compound & symmetry & system & theory & result \\
\hline
Th$_2$Pb & No. 139 & - & r2SCAN meta-GGA & net magnetization 0.0 μB/atom \\
InNbO4 & P2/c & - & r2SCAN with independent particles and G0W0's gap, at 315 nm & birefringence Δn at 315 nm for a photon energy below the direct gap 0.122; real part of the refractive index at 315 nm (provided the direct gap exceeds the photon energy) 2.36 \\
LiBi$_2$ & No. 139 & - & r2SCAN meta-GGA & volume per atom 27 Å^3/atom \\
Sc$_5$Ru$_3$ & No. 193 & - & r2SCAN+rVV10 & plasma frequency maximized over polarization directions 3.36 eV; plasma frequency anisotropy (ω$_p$,max − ω$_p$,min) 1.20 eV \\
Pd$_3$Tl$_2$Se$_2$ & No. 166 & - & DFT (PBE) & E$_{form}$ -0.3 eV atom⁻¹ \\
LaOs2B2 & Fddd & - & isotropic Eliashberg theory in r2SCAN & superconducting critical temperature T$_c$ from the isotropic Eliashberg equations 0.0 K \\
ScCoP & No. 62 & - & r2SCAN meta-GGA & a* − b* -5 \\
Li$_5$Rh$_2$ & No. 127 & - & r2SCAN+rVV10 & net magnetization 0.0 μB/atom \\
Tl2AgGaF6 & Fm-3m & - & r2SCAN meta-GGA & volume per atom 16 Å^3/atom \\
Pb2I3Br & P21/m & share: 15 & r2SCAN0 with 15% exact exchange & electronic band gap from r²SCAN0 with an exact-exchange fraction of 15% 3.35 eV \\
Sc$_2$ReC$_2$ & No. 12 & - & r2SCAN+rVV10 & current spin polarization (I$_{maj}$ − I$_{min}$)/(I$_{maj}$ + I$_{min}$) 0.0 %; rms Fermi velocity 2.86 10⁵ m/s; min. plasma freq. over all directions 2.20 eV; ρ × λ 25.4 10⁻¹⁶ Ω m²; best-axis resistivity scaling figure of merit ρ$_0$ × λ 22.4 10⁻¹⁶ Ω m²; resistivity × electron MFP, worst axis 30.7 10⁻¹⁶ Ω m² \\
TiSb & P6/mmm & - & r2SCAN meta-GGA & r2SCAN resistivity of a square wire of width 8 nm at room temperature 51.3 μΩ-cm \\
Hg3TeO6 & Ia-3 & - & r2SCAN meta-GGA & E$_{form}$ -0.7 eV atom⁻¹ \\
MgAl$_4$B & No. 191 & - & r2SCAN meta-GGA & fraction of incident solar radiation absorbed by a flat surface 23 %; quasi-static Q$_{LSPR}$ (−ε$_1$/ε$_2$) at 250 nm 1.79; reflectivity at 250 nm 74 %; light transmittance τ$_v$ of a layer of thickness 10 nm under daylight illumination 16 % \\
ZrOsTe & F-43m & - & r2SCAN meta-GGA & net magnetization 0.0 μB/atom \\
Na$_2$H(OH) & No. 11 & - & r2SCAN meta-GGA & E$_{form}$ -1.0 eV atom⁻¹ \\
YbAlSi & No. 109 & - & r2SCAN meta-GGA & E$_{form}$ -0.5 eV atom⁻¹ \\
ThAuSi & No. 187 & - & PBEsol with the coupling to phonons & Sommerfeld coefficient 16.75 mJ/(mol K²) \\
LiPt$_3$Sn$_2$ & No. 166 & - & r2SCAN meta-GGA & e-ph-limited resistivity at room temperature, minimised over current direction 10.31 μΩ-cm \\
lithium borocarbide (LiBC) & No. 194 & - & r2SCAN+rVV10 & volume per atom 8 Å^3/atom \\
BaRh$_3$Si$_2$ & No. 191 & - & DFT (PBEsol) & net magnetization 0.0 μB/atom \\
Hf6NiSb2 & P-62m & - & r2SCAN meta-GGA & calculated bandgap 0.0 eV \\
CsBaI3 & Pnma & temperature: 300 & r2SCAN+rVV10 & largest principal value of the r2SCAN BTE lattice thermal conductivity tensor at room temperature 0.52 W/m-K; lattice thermal conductivity along the least conductive direction at room temperature (BTE, r2SCAN) 0.47 W/m-K; lattice thermal conductivity anisotropy ratio κ$_{max}$/κ$_{min}$ at room temperature (BTE, r2SCAN) 1.11; average LTC at room temperature excluding isotope scattering, from r2SCAN Boltzmann transport calculations 0.49 W/m-K; mode-averaged phonon linewidth normalized by frequency at room temperature in r2SCAN with van der Waals corrections 3.9 %; coherence fraction κ$_C$/(κ$_P$ + κ$_C$) at room temperature in vdW-corrected r2SCAN 25 % \\
K$_3$AgBr$_4$ & No. 221 & - & HSE06 hybrid DFT & calculated direct band gap 3.50 eV \\
Ni$_2$BeSi & No. 225 & - & r2SCAN meta-GGA & electron-phonon resistivity at 300 K 8 μΩ-cm \\
YMgPd & No. 189 & - & r2SCAN meta-GGA & calculated density 5.61 g cm⁻³; E$_{hull}$ (compound itself excluded from the hull) -18 meV atom⁻¹; cohesive energy (E$_{coh}$) 4.00 eV atom⁻¹; electronic density of states at the Fermi level N(E$_F$) 0.83 per eV per atom \\
Li$_7$Zn$_6$BeN$_7$ & No. 146 & - & HSE06 hybrid DFT & volume per atom 9 Å^3/atom \\
Rb2SnO3 & Cmcm & - & r2SCAN meta-GGA & high-frequency dielectric constant ε$_∞$ 3.03; minimum optical phonon frequency at q = 0 19 cm^-1; highest optical phonon frequency for q → 0 including the nonanalytic term 705 cm^-1 \\
KCuSn$_4$Te$_5$ & No. 82 & - & HSE06 hybrid DFT & calculated bandgap 1.0 eV \\
K2PtCl4 & P4/mmm & - & DFT (PBE) & net magnetization 0.0 μB/atom \\
fluorite-type cobalt disilicide & - & - & phonons alone in r2SCAN, at 300 K & r2SCAN electron mean free path at room temperature 11.0 nm \\
RaPbF$_4$ & No. 8 & - & HSE06 hybrid DFT & E$_{form}$ -3.1 eV atom⁻¹ \\